mBEEF gives VIrCo (space group P63/mmc, hexagonal) an average DOS within approximately ±0.2 eV of the Fermi level of 0.627 states/eV per atom. WC predicts that Mg2WPt3 (space group P4/mmm, tetragonal) has an average DOS within approximately ±0.2 eV of the Fermi level of 0.385 states/eV per atom. HISS gives Mo4Cu (space group I4/m) an average DOS within approximately ±0.2 eV of the Fermi level of 0.592 states/eV per atom. LDA predicts that Sc4InSnC2 (space group P-6m2) has an average DOS within approximately ±0.2 eV of the Fermi level of 0.500 states/eV per atom.